According to PBEsol+DMFT, LaVO3 (Imma) has a largest lasting magnetic moment of any d shell in the paramagnetic regime of 1.905 μ_B and a max. instantaneous d moment of 2.131 μ_B.
At the AM05 level, YRu4Pb6 (I-42m) shows a density of states N(E) averaged over approximately EF ± 0.4 eV of 0.705 states/eV per atom.